DFT results

When rhombohedral Y₄Sb₃Se [R-3m, rhombohedral] is calculated with DFT-r2SCAN, the total magnetic moment per atom is 0.00 μB/atom.

When cubic ordered Zr₀.₀₆₂₅Ti₀.₉₃₇₅N [Im-3m, cubic] is calculated with DFT-r2SCAN, the bulk modulus K is 291 GPa.